Calculated properties

Ba2Br5 (space group Ibam, No. 72); r2SCAN+SOC; ΔHf -2.26 eV atom⁻¹
In2ScGaN4 (space group Cm, No. 8), under biaxial strain of -1% in the (100) plane; PBEsol (remark: without LO-TO splitting); highest optical phonon frequency at Γ 609 1/cm